## MoSi2 in I4/mmm, cleavage through a sheet of Ir on Mo sites in the (001) plane, C11b structure, 2.44 Ir per nm² or 1 per 4 primitive cells of the plane, neutral cell, cut between atomic planes 1.33 Å apart, with Si outermost on both sides
r²SCAN results
remark: not checked against measurements
change in relaxed work of separation per Ir atom (bulk-to-surface segregation energy, negative if embrittling): -1.50 eV
relaxed (W_sep − W_sep,pure)/W_sep,pure: -11.9 %
energy per unit cross-sectional area to cleave into two relaxed surfaces: 4.34 J/m2